Simulation summary

Calculations on CdHg3Se3S [R3m] with DFT-HSE06 (remark: doubtful: it includes the strain energy of another functional's geometry) yield an E_mix (ref. CdHg₃Se₄ and CdHg₃S₄, both P4̄3m) of 4.069 meV per atom.